## second transition state in the aqueous oxidation of the Si-Ge bond of SiH2(OH)-GeH3 (a cluster model of SiGe) by H2O2 with NH3, 3 further explicit waters, etchant at 1 mol/L, its parts already together, multistep oxidation; at this point: Ge-O forms, Si-Ge breaks, O-O breaks and H transfer
ωB97M-V/SMD//B3LYP-D4 results
Wiberg bond order (WBO) of the silicon–germanium bond to the leaving group: 0.66
intrinsic atomic orbital partial charge on the central silicon atom: 1.07 e
net atomic charge of the leaving Ge from IAO population analysis: 0.09 e